Computed values

formula, case, theory, remark, Cl–Al bond length [Å], z − z(top heavy atom of the adsorbate-free surface) [Å]
clean monoclinic ZrO2(-111) slab, "Cl atom (bonded to Al) of intact adsorbed AlCl3, adsorbate coverage of 0.75 per nm²", r²SCAN+rVV10, "at best metastable, as a reacted form is lower", 2.10, 3.1